Calculated properties

Q: What does rev-vdW-DF2 give for the dissociation of adsorbed CH₃C(CH)C(CH₂)CH₃ into adsorbed CH₃C(CH)C(CH)CH₃ and H on the Al/Ru-terminated RuAl(110) surface (remark: this method missed its lab check)?
A: The activation barrier from the adsorbed reactant is 0.41 eV.